Simulation summary

With CCSD(T)//ωB97X-D3(BJ), we obtain for dissociative ionization of gaseous TaO by electron impact to form Ta⁺ + O + 2 e⁻ (remark: not checked against measurements; a large triples correction; an atom's spin-orbit lowering may be too small) a minimum energy thermochemically required for the reaction at 0 K of 15.62 eV. Calculations on the dissociative (e,2e) ionization of gas-phase BCl(NH3) to NH3⁺ and neutral BCl with ωB97M-V//ωB97X-D3(BJ) (remark: not checked against measurements) yield a minimum energy thermochemically required for the reaction at 0 K of 10.33 eV.